[GAM] ZrPtPdIn intermetallic (#44): N(E) within ~0.4 eV of EF = 0.610 states/eV per atom